First-principles data

We ran DFT-HSE06 on BaS2 (Immm, #71) (+1.2% equibiaxial strain in (010)) and found that its lowest zone-centre optic mode frequency (negative when imaginary) is 98.55 1/cm.
We ran PET-MAD-S 1.6 (machine-learned potential) on SbNO (Cc, #9) and found that its lowest zone-centre optic mode frequency (negative when imaginary) is 142.1 1/cm.
We ran DFT-HSE06 on K2CdCl2Br2 (I4/mmm, #139) and found that its lowest zone-centre optic mode frequency (negative when imaginary) is 29.82 1/cm.
When Sc6CuP2 (P-62m, #189) is calculated with DFT-HSE06, the lowest zone-centre optic mode frequency (negative when imaginary) is 125.6 1/cm.
When TaGe (I41md, #109) (in the TaP lattice) is calculated with SevenNet-l3i5 (machine-learned potential), the lowest zone-centre optic mode frequency (negative when imaginary) is 110.4 1/cm.
We ran DFT-PBEsol on TaMoVCrC2 (P4mm, #99) (-1% strain applied along the [110] axis) and found that its lowest zone-centre optic mode frequency (negative when imaginary) is 143.1 1/cm.
When BeMgGe2As4 (I-42m, #121) is calculated with rVV10, the lowest zone-centre optic mode frequency (negative when imaginary) is 78.27 1/cm.
When CsRbLiRhBr6 (P3m1) (-1.5% biaxial strain in the (11-20) plane) is calculated with DFT-PBEsol, the lowest zone-centre optic mode frequency (negative when imaginary) is 35.57 1/cm, the ⟨ε∞⟩ is 3.924 and the mean long-wavelength refractive index is 1.981.
When SnMgSe2 (P63mc, #186) is calculated with r²SCAN+rVV10, the lowest zone-centre optic mode frequency (negative when imaginary) is 22.37 1/cm.
We ran DFT-PBEsol on Zn5Se2Te3 (I-4m2, #119) and found that its lowest zone-centre optic mode frequency (negative when imaginary) is 43.14 1/cm.
When Ag2HgGeSe2Te2 (Fmm2) is calculated with DFT-PBEsol, the lowest zone-centre optic mode frequency (negative when imaginary) is 12.28 1/cm.
When Cd2HgZnS4 (Amm2) is calculated with DFT-PBEsol, the lowest zone-centre optic mode frequency (negative when imaginary) is 26.01 1/cm.
We ran DFT-r2SCAN on CoSnCl5F (P1, #1) (at 1 GPa) and found that its lowest zone-centre optic mode frequency (negative when imaginary) is 88.65 1/cm.
We ran DFT-r2SCAN on Mg3ZnSe2Te2 (R3m, #160) (in the Cd3ZnSe2Te2 lattice) and found that its lowest zone-centre optic mode frequency (negative when imaginary) is 37.25 1/cm.
We ran DFT-r2SCAN on HfCuIn (P63mc, #186) and found that its lowest zone-centre optic mode frequency (negative when imaginary) is 99.56 1/cm.
We ran DFT-HSE06 on Na2CdSTe (P3m1, #156) (shear strain of +3.38% between the [1-100] and [0001] directions) and found that its lowest zone-centre optic mode frequency (negative when imaginary) is 70.92 1/cm.
We ran DFT-PBEsol on Ca4AsSeSCl (I-4m2, #119) (uniaxial [100] strain of +1%, laterally clamped) and found that its lowest zone-centre optic mode frequency (negative when imaginary) is 89.00 1/cm.
When H2HgNCl (Pmma, #51) (+0.5% strain applied along the [010] axis) is calculated with r²SCAN+D3(BJ), the lowest zone-centre optic mode frequency (negative when imaginary) is 45.05 1/cm.
We ran DFT-r2SCAN on Ca3Sn2PbTe6 (C2/m, #12) and found that its lowest zone-centre optic mode frequency (negative when imaginary) is -35.19 1/cm.
We ran PET-MAD-S 1.6 (machine-learned potential) on B3N2P (I-4m2, #119) (at 12 GPa) and found that its lowest zone-centre optic mode frequency (negative when imaginary) is 379.1 1/cm.
When PdAl2 (Fm-3m) (+3.6% biaxial strain in the (001) plane, other dimensions held) is calculated with DFT-HSE06, the lowest zone-centre optic mode frequency (negative when imaginary) is 200.9 1/cm.
We ran DFT-PBEsol on La3CuGe3 (Imm2, #44) (-3% equibiaxial strain in (001)) and found that its lowest zone-centre optic mode frequency (negative when imaginary) is 56.25 1/cm.
When delta′-NbN (P63/mmc, #194) (-1.5% strain applied along the [1-100] axis) is calculated with HISS, the lowest zone-centre optic mode frequency (negative when imaginary) is 186.6 1/cm.
We ran HSE06+D3(BJ) on Bi3SbSe2Te4 (R3m, #160) and found that its lowest zone-centre optic mode frequency (negative when imaginary) is 21.61 1/cm.
When Ni2Ga (I4/mcm, #140) (at 8 GPa) is calculated with DFT-HSE06, the lowest zone-centre optic mode frequency (negative when imaginary) is -30.79 1/cm.
When F (R-3m, #166) (at 1 GPa) is calculated with HSE06+D3, the lowest zone-centre optic mode frequency (negative when imaginary) is 34.30 1/cm.
We ran DFT-r2SCAN on Zn2As2O7 (C2/m, #12) (at 15 GPa) and found that its lowest zone-centre optic mode frequency (negative when imaginary) is -124.1 1/cm.
We ran DFT-HSE06 on TaTiNb4Si4 (P4/m, #83) (+1% equibiaxial strain in (001)) and found that its lowest zone-centre optic mode frequency (negative when imaginary) is 91.82 1/cm.
When BaScZn4 (Pmmm, #47) is calculated with PET-OMat-S (machine-learned potential), the lowest zone-centre optic mode frequency (negative when imaginary) is 69.55 1/cm.
We ran rVV10 on Mo2ReSSe5 (Cm, #8) (-1.6% equibiaxial strain in (001)) (remark: doubtful: the cell may not be fully relaxed) and found that its lowest zone-centre optic mode frequency (negative when imaginary) is 56.18 1/cm.
We ran DFT-HSE06 on Nb4Mo3Pt (Pmmm, #47) (+1.5% equibiaxial strain in (001)) and found that its lowest zone-centre optic mode frequency (negative when imaginary) is 88.50 1/cm.
We ran PET-MAD-S 1.6 (machine-learned potential) on RaSrMgMoO6 (F-43m, #216) and found that its lowest zone-centre optic mode frequency (negative when imaginary) is 45.31 1/cm.